Computed values

amorphous In-Ga-Zn-O (In:Ga:Zn = 4:1:1), 12 Ga atoms, undefected host, quenched structure no. 7 | HSE06 on r2SCAN geometries (remark: such values missed their lab check; a learned potential made the glass) | site-averaged absolute value of C_Q for ⁷¹Ga (all Ga sites) 16.3 MHz | mean absolute ⁷¹Ga quadrupolar coupling constant C_Q over the 9 sites coordinated by 4 O atoms 15.9 MHz | mean absolute ⁷¹Ga quadrupolar coupling constant C_Q over the 3 sites coordinated by 5 O atoms 17.5 MHz
amorphous In-Ga-Zn-O (In:Ga:Zn = 1:1:4), 12 Ga atoms, undefected host, quenched structure no. 6 | HSE06 on r2SCAN geometries (remark: such values missed their lab check; a learned potential made the glass) | site-averaged absolute value of C_Q for ⁷¹Ga (all Ga sites) 15.1 MHz | mean absolute ⁷¹Ga quadrupolar coupling constant C_Q over the 9 sites coordinated by 4 O atoms 15.4 MHz | mean absolute ⁷¹Ga quadrupolar coupling constant C_Q over the 3 sites coordinated by 5 O atoms 14.4 MHz